the surface step CH2C(C)O* + O* → CHC(C)O* + OH* on the (211) face of rhodium was studied in r²SCAN+rVV10//rev-vdW-DF2 (remark: not checked against measurements; the slab's lower magnetic state isn't used), where its reaction energy relative to isolated adsorbed species, without coadsorbate interactions equals -0.05 eV.

The reaction MoCl5 → MoCl5* (between the inhibitors) at a full inhibitor layer of aniline (bound by aniline → C6H6N* + ½ H2; 4.5 per nm²) on TiN (100), bare (1.78 nm² cell) was studied in r²SCAN+rVV10 (remark: not checked against measurements), where its reaction energy from the separated reactants to the adsorbed products equals -1.88 eV.

the reaction Mo(CH2CHCH2)(Cp)* → Mo(CH2CHCH2)* + (Cp)* on Mo(110) was studied in RPBE//rev-vdW-DF2 (remark: this method puts whole depositions too far uphill), where its reaction energy relative to isolated adsorbed species, without coadsorbate interactions equals 0.15 eV.

C–C bond cleavage in star-shaped C4* to give CCC* + C* on the Ir(211) surface (star-C4: three bare carbon atoms around a fourth) was studied in r²SCAN+rVV10//rev-vdW-DF2 (remark: not checked against measurements; the surface itself rearranges), where its reaction energy relative to isolated adsorbed species, without coadsorbate interactions equals -1.09 eV.